Formula  Case  Method  Remark  Result
a-SiO$_{2}$ slab with 4.1 surface OH per nm²  reaction [C2F3O2]* + MoO2Cl2 → Cl* + [C2F3O2]MoO2Cl at a full inhibitor layer of CF3COOH (bound by CF3COOH + OH* → C2O2F3* + H2O; 3.4 per nm²), less one molecule per cell,, 1.45 nm² cell, gas at 10 Pa  transition-state theory on rev-vdW-DF2//r2SCAN+rVV10  not checked against measurements; an unconfirmed saddle; one patch of a glass that a learned potential made; the slab has a lower form; with estimated vibrations  log10 of the net turnover frequency in s⁻¹ at 250 °C, neglecting competing reactions -10.2; log10 of the net turnover frequency in s⁻¹ at 400 °C, neglecting competing reactions -8.2; log10 of the net turnover frequency in s⁻¹ at 550 °C, neglecting competing reactions -6.9
amorphous Si$_{3}$N$_{4}$, surface groups: 4.3 NH$_{2}$/nm² + 4.3 NH/nm²  reaction N-H* + MoCl5 → N-MoCl4* + HCl at a full inhibitor layer of acetic acid (bound by AcOH + NH2* → C2H3O2* + NH3; 4.3 per nm²), 1.16 nm² cell, gas at 10 Pa  transition-state theory on rev-vdW-DF2//r2SCAN+rVV10  not checked against measurements; a higher saddle may lie on the way; from a constrained structure, not a true saddle; its edge-sharing tetrahedra may be unusually reactive; one patch of a glass that a learned potential made; the by-product is still bonded; the slab has a lower form; with estimated vibrations  log10 of the net turnover frequency in s⁻¹ at 250 °C, neglecting competing reactions -1.1; log10 of the net turnover frequency in s⁻¹ at 400 °C, neglecting competing reactions -1.3; log10 of the net turnover frequency in s⁻¹ at 550 °C, neglecting competing reactions -1.4
clean Ru(0001)  reaction Hf(OtBu)4 → C16H35HfO4* + H* (by C-H scission; Hf(OtBu)4 = tetrakis(tert-butoxo)hafnium) at a full inhibitor layer of acetic acid (bound by AcOH → C2H3O2* + ½ H2; 7.6 per nm²), less one molecule per cell,, 1.57 nm² cell, gas at 10 Pa  transition-state theory on optB88-vdW//r2SCAN+rVV10  not checked against measurements; assumes that the H is carried off; with estimated vibrations  log10 of the net turnover frequency in s⁻¹ at 150 °C, neglecting competing reactions -18.3; log10 of the net turnover frequency in s⁻¹ at 250 °C, neglecting competing reactions -16.0; log10 of the net turnover frequency in s⁻¹ at 350 °C, neglecting competing reactions -14.3
amorphous Al2O3 with 7.2 OH per nm²  reaction O-H* + MoCl5 → O-MoCl4* + HCl at a full inhibitor layer of acetylacetone (enol) (bound by Hacac + OH* → C5H7O2* + H2O; 3.6 per nm²), less one molecule per cell,, 1.11 nm² cell, gas at 10 Pa  transition-state theory on HSE06-D3(BJ)//r2SCAN+rVV10  not checked against measurements; a product has no bond to the surface, and might desorb; a surface atom is drawn up, over an unknown barrier; from a constrained structure, not a true saddle; one patch of a glass that a learned potential made; the slab has a lower form; the top may be a constrained point on the way into the layer; with estimated vibrations  log10 of the net turnover frequency in s⁻¹ at 250 °C, neglecting competing reactions 0.0; log10 of the net turnover frequency in s⁻¹ at 400 °C, neglecting competing reactions -0.6; log10 of the net turnover frequency in s⁻¹ at 550 °C, neglecting competing reactions -0.9